1. α-quartz SiO2(10-10) with 7.6 vicinal silanols per nm², recoil ejection of H from the surface, kick along the outward normal to the H atom, which has 1 H-O bond to the surface and is outermost, 1.31 nm² cell at 0 K, one trajectory after a recoil of 7.694 eV: r2SCAN molecular dynamics greatest force pulling the H back 5.53 eV/Å, rise of the H at the greatest force 1.15 Å, angle of its flight from the normal (as the H comes clear) 68 degrees, kinetic energy of its lateral motion (as the H comes clear) 1.51 eV, kinetic energy of the slab (as the H comes clear) 0.09 eV, largest displacement in the slab (as the H comes clear) 0.18 Å